L12 Pd$_3$Sn, Mn substitutional on Pd, 1/24 substitution; r2SCAN+rVV10 (remark: doubtful); ΔE$_{sub}$ 0.02 eV